Computed values

- Co impurity in the Σ5 (001) twist GB of fcc Cu, A = 0.64 nm² per solute: RPBE (remark: the same calculation in r2SCAN missed its lab check) E$_{seg}$ at the most favorable segregation site, relative to a substitutional site in bulk Cu (negative if bound) 0.07 eV